Calculated properties

orthorhombic Ca$_3$Ag$_2$Zn in Cmmm, No. 65, (100) face, slab thickness = 12.8 Å | rev-vdW-DF2 (remark: doubtful: it includes the strain energy of another functional's geometry) | surface energy per unit area: 0.75 J m-2
trigonal Ag$_7$Cu$_2$ in P-3m1, No. 164, (10-11) face, slab thickness = 9.7 Å | r²SCAN | surface energy per unit area: 1.03 J m-2
Zr2PtGe in P21/m, (010) surface, 5.9 Å film | r2SCAN+SOC | surface energy per unit area: 1.89 J m-2
orthorhombic SnGeO$_4$ in Pmmm, No. 47, (100) face, slab thickness = 7.6 Å | PBEsol+D3(BJ) (remark: doubtful: it includes the strain energy of another functional's geometry) | surface energy per unit area: 2.19 J m-2
NiAu6Cu5 in Immm, (001) surface, 6.0 Å film | HSE (remark: doubtful: it includes the strain energy of another functional's geometry) | surface energy per unit area: 1.17 J m-2
L12 TiIr3 in Pm-3m, (311) surface, 4.6 Å film | HSE (remark: doubtful: it includes the strain energy of another functional's geometry) | surface energy per unit area: 3.41 J m-2
hexagonal Zr$_6$GeBi$_2$ in P-62m, No. 189, (10-10) face, slab thickness = 6.6 Å | GGA-PBEsol | surface energy per unit area: 1.41 J m-2
orthorhombic Ag$_2$CuZn$_3$ in Cmmm, No. 65, (010) face, slab thickness = 12.6 Å | PET-OMat-S (machine-learned potential) | surface energy per unit area: 0.92 J m-2
orthorhombic Ga in Cmcm, No. 63, (010) face, slab thickness = 4.0 Å | GGA-PBEsol | surface energy per unit area: 0.80 J m-2; vs expt.: Ga (Cmce): mean surface energy = 0.77 J/m² (293 K)
Ti4CoGe3 in I4/mcm, (101) surface, 4.4 Å film | HSE (remark: doubtful: it includes the strain energy of another functional's geometry) | surface energy per unit area: 1.77 J m-2
trigonal Cs$_2$LiIrBr$_6$ in P-3m1, No. 164, (11-20) face, slab thickness = 14.9 Å | PET-OMAD-S (machine-learned potential) | surface energy per unit area: 0.14 J m-2
orthorhombic Sr$_2$Zn$_3$ in Cmce, No. 64, (110) face, slab thickness = 5.0 Å | r²SCAN | surface energy per unit area: 0.59 J m-2
ZrAlMoN3 in I4mm, (110) surface, 4.3 Å film | GGA-PBEsol | surface energy per unit area: 1.38 J m-2
tetragonal LuPb$_2$ in I4/mmm, No. 139, (100) face, slab thickness = 5.8 Å | MS0 (remark: doubtful: it includes the strain energy of another functional's geometry) | surface energy per unit area: 0.77 J m-2
tetragonal Y$_2$Sc$_2$Ge$_2$N in I4/mmm, No. 139, (100) face, slab thickness = 10.6 Å | PET-OMAD-S (machine-learned potential) | surface energy per unit area: 1.42 J m-2
tetragonal WFe$_5$Al$_4$ in P4/mmm, No. 123, (101) face, slab thickness = 5.6 Å | GGA-PBEsol | surface energy per unit area: 2.79 J m-2
β-WB, (100) face, slab thickness = 9.5 Å | TM (remark: doubtful: it includes the strain energy of another functional's geometry) | surface energy per unit area: 4.23 J m-2
rhombohedral SrIn$_2$P$_2$ in R-3m, No. 166, (11-20) face, slab thickness = 4.1 Å | r2SCAN+D3(BJ)-ATM | surface energy per unit area: 0.75 J m-2
trigonal RbTlZn$_2$Sb$_2$ in P-3m1, No. 164, (11-20) face, slab thickness = 9.0 Å | MACE-MPA-0 (machine-learned potential) | surface energy per unit area: 0.38 J m-2
orthorhombic Si$_4$C$_3$Ge in Pmn2$_1$, No. 31, (010) face, slab thickness = 11.5 Å | DFT-LDA (remark: doubtful: it includes the strain energy of another functional's geometry) | surface energy per unit area: 1.50 J m-2
rhombohedral Mg$_3$Bi$_2$ in R-3c, No. 167, (0001) face, slab thickness = 17.2 Å | MS-PBEl (remark: doubtful: it includes the strain energy of another functional's geometry) | surface energy per unit area: 0.34 J m-2
In8Sn in I4/mmm, (001) surface, 5.0 Å film | rMS-RPBEl (remark: doubtful: it includes the strain energy of another functional's geometry) | surface energy per unit area: 0.35 J m-2
Ba2PtAl2 in R-3m, (11-20) surface, 6.4 Å film | PET-OMAD-S (machine-learned potential) | surface energy per unit area: 0.64 J m-2
monoclinic Ga$_5$PAs$_2$Sb$_2$ in Cm, No. 8, (010) face, slab thickness = 6.1 Å | HSE | surface energy per unit area: 0.64 J m-2